formula & system & functional & remark & result \\
\hline
formation of 2 OH* from H2O* and O* on the Ni/Si-terminated (111) facet of NiSi & - & r2SCAN+rVV10//rev-vdW-DF2 & not checked against measurements & reaction energy for separately adsorbed reactants and products -0.93 eV \\
beryllium–bromine neutral-atom pair in isolation & lowest electronic state located, positive if the negative end points away from Br & scalar-relativistic r2SCAN & - & dipole moment at a separation of 0.8 Å 1.99 D; dipole moment at a separation of 0.9 Å 1.92 D; dipole moment at a separation of 1 Å 1.74 D; dipole moment at a separation of 1.1 Å 1.66 D; dipole moment at a separation of 1.2 Å 1.58 D; dipole moment at a separation of 1.3 Å 1.45 D \\
elementary step HF* → F* + H* on the Ru/Si-terminated (110) surface of RuSi in the CsCl structure & - & r2SCAN+rVV10//rev-vdW-DF2 & the same calculation in rev-vdW-DF2 missed its lab check & energy barrier for the surface reaction from the adsorbed initial state 0.66 eV; transition-state energy referenced to the vapour-phase reactant 0.46 eV \\
anatase TiO2 with 1 Mg for Ti and 2 interstitial H in 8 formula units & lowest arrangement found, stress-free, space group P1, the ideal anatase cell's axes a ≤ b, single domain at 0 K and fixed strain & PBEsol & the same calculation in r2SCAN+rVV10 missed its lab check & directionally averaged static relative permittivity εr 52.0; static dielectric constant along a 64.1; static dielectric tensor component εbb 68.3; static dielectric constant along c 23.7 \\